With r²SCAN+rVV10, we obtain for Li19Ga8C48 [No. 164] a crystal density of 2.76 g/cc, a formation energy with respect to competing phases of 16 meV atom⁻¹, an atomization energy per atom of 5.77 eV per atom and a DOS at EF of 0.15 per eV per atom.
With HSE06, we obtain for LiAg24Sr7F48 [No. 35] a crystal density of 4.92 g/cc and a formation energy with respect to competing phases of 40 meV atom⁻¹.
Calculations on wurtzite cadmium oxide with r2SCAN yield a crystal density of 6.57 g/cc and an atomization energy per atom of 3.12 eV per atom. In the lab, CdO (Fm-3m) shows a density of 8.15 g/cm³ (293 K, crystalline). In the lab, CdO (cubic, Fm-3m) shows a cohesive energy of 3.1916 eV per atom (0 K).
Calculations on BSCl [No. 164] with optB86b-vdW yield a crystal density of 2.60 g/cc and a formation energy with respect to competing phases of 27 meV atom⁻¹.
Calculations on W2Pb [No. 139] with r2SCAN yield a crystal density of 15.50 g/cc, an atomization energy per atom of 5.87 eV per atom and a DOS at EF of 0.444 per eV per atom.
With r2SCAN, we obtain for BaLa2Sb2 [No. 127] a crystal density of 6.16 g/cc, a formation energy with respect to competing phases of 115 meV atom⁻¹, an atomization energy per atom of 4.17 eV per atom and a DOS at EF of 0.77 per eV per atom.
With r2SCAN, we obtain for Ti3Ga2N2 [No. 194] a crystal density of 5.75 g/cc, an atomization energy per atom of 5.44 eV per atom and a DOS at EF of 0.491 per eV per atom.
With r²SCAN+rVV10, we obtain for B4AsP3 [No. 31] a crystal density of 3.63 g/cc, a formation energy with respect to competing phases of 20 meV atom⁻¹ and an atomization energy per atom of 5.24 eV per atom.
Calculations on InSi24As8 [No. 164] with r2SCAN yield a crystal density of 3.02 g/cc, a formation energy with respect to competing phases of 66 meV atom⁻¹, an atomization energy per atom of 4.17 eV per atom and a DOS at EF of 0.17 per eV per atom.
Calculations on Fe5O6 [No. 1] with r²SCAN+U+rVV10 yield a crystal density of 5.38 g/cc and a formation energy with respect to competing phases of 84 meV atom⁻¹.
With r2SCAN, we obtain for Li13Zn11N12 [Pmm2] a crystal density of 4.73 g/cc, a formation energy with respect to competing phases of 15 meV atom⁻¹, an atomization energy per atom of 3.00 eV per atom and a DOS at EF of 0.17 per eV per atom.
With r2SCAN, we obtain for silicon diselenide (SiSe2) [No. 72] a crystal density of 3.37 g/cc, a formation energy with respect to competing phases of 9 meV atom⁻¹ and an atomization energy per atom of 3.76 eV per atom. Measurements on it find a density of 3.65 g/cm³. Measurements on SiSe2 (phase not stated) find a cohesive energy of 3.61 eV per atom (heats of formation).
With r²SCAN+rVV10, we obtain for CuAl5S8 [No. 81] (non-spin-polarized) a crystal density of 2.69 g/cc and an atomization energy per atom of 4.54 eV per atom. In the lab, Cu0.5Al2.5S4 (alloy, spinel, Fd-3m) shows a density of 3.06 g/cm³ (X-ray density).
With r2SCAN, we obtain for MnPd5Cd4 [No. 10] a crystal density of 10.41 g/cc, a formation energy with respect to competing phases of 18 meV atom⁻¹, an atomization energy per atom of 3.26 eV per atom and a DOS at EF of 0.23 per eV per atom.
With PBEsol, we obtain for BaSrScGaSnO3 [P4/nmm] a crystal density of 5.70 g/cc, a formation energy with respect to competing phases of 37 meV atom⁻¹ and a DOS at EF of 0.07 per eV per atom.
Calculations on NbPt5Si [No. 123] with r²SCAN+rVV10 yield a crystal density of 16.88 g/cc, an atomization energy per atom of 6.74 eV per atom and a DOS at EF of 0.678 per eV per atom.
With r2SCAN, we obtain for Hf8Ni30Sn2C [No. 123] (non-spin-polarized) a crystal density of 11.11 g/cc, an atomization energy per atom of 5.33 eV per atom and a DOS at EF of 0.24 per eV per atom.
With r2SCAN, we obtain for TiNb4S4 [No. 87] a crystal density of 5.92 g/cc, an atomization energy per atom of 5.79 eV per atom and a DOS at EF of 0.513 per eV per atom.
With r2SCAN, we obtain for LuPuO4 [I41/amd] a crystal density of 10.99 g/cc, a formation energy with respect to competing phases of 21 meV atom⁻¹ and an atomization energy per atom of 6.61 eV per atom.
With r2SCAN, we obtain for bismutohauchecornite (Bi2Ni9S8) a crystal density of 6.98 g/cc, a formation energy with respect to competing phases of 25 meV atom⁻¹, an atomization energy per atom of 4.09 eV per atom and a DOS at EF of 0.35 per eV per atom.
With r2SCAN, we obtain for SrRuSn2 [No. 63] a crystal density of 7.24 g/cc, a formation energy with respect to competing phases of 59 meV atom⁻¹, an atomization energy per atom of 4.06 eV per atom and a DOS at EF of 0.59 per eV per atom.
Calculations on CsRbNi9In11 [No. 160] with r²SCAN+rVV10 yield a crystal density of 7.25 g/cc, an atomization energy per atom of 3.62 eV per atom and a DOS at EF of 0.465 per eV per atom.
With r2SCAN, we obtain for Cs2Ga2TeSe3 [P1] a crystal density of 4.32 g/cc, a formation energy with respect to competing phases of 20 meV atom⁻¹ and an atomization energy per atom of 3.20 eV per atom.
With r2SCAN, we obtain for Li4BaCa2Si2N6 [No. 12] a crystal density of 3.62 g/cc, a formation energy with respect to competing phases of 10 meV atom⁻¹ and an atomization energy per atom of 4.47 eV per atom.
Calculations on Y2Mo3O12 [C2/c] with r2SCAN yield a crystal density of 4.80 g/cc, a formation energy with respect to competing phases of -16 meV atom⁻¹ and an atomization energy per atom of 6.21 eV per atom. Measurements on Y2Mo3O12 (tetragonal, P-421m) find a density of 4.79 g/cm³.
Calculations on Ba5BeTa24O66 [P1] with r2SCAN yield a crystal density of 7.88 g/cc, a formation energy with respect to competing phases of 28 meV atom⁻¹ and an atomization energy per atom of 7.24 eV per atom.
With LAK, we obtain for Be11Al2Si11P24 [No. 1] (non-spin-polarized) a crystal density of 2.42 g/cc.
Calculations on Pb2SeF2 [No. 139] with r²SCAN+rVV10 yield a crystal density of 8.69 g/cc and an atomization energy per atom of 3.89 eV per atom.
With r2SCAN, we obtain for ZnPtO2 [No. 131] a crystal density of 9.79 g/cc, a formation energy with respect to competing phases of 98 meV atom⁻¹ and an atomization energy per atom of 4.19 eV per atom.
Calculations on Ca19Pb3HgSn6As8Se16 [No. 166] with r²SCAN+rVV10 yield a crystal density of 4.85 g/cc and an atomization energy per atom of 4.22 eV per atom.
With r2SCAN, we obtain for TmMgAu2 [No. 225] a crystal density of 12.32 g/cc, a formation energy with respect to competing phases of -28 meV atom⁻¹ and a DOS at EF of 0.44 per eV per atom.
Calculations on V2WO8 [No. 164] with r²SCAN+D4 yield a crystal density of 4.53 g/cc and a formation energy with respect to competing phases of 52 meV atom⁻¹.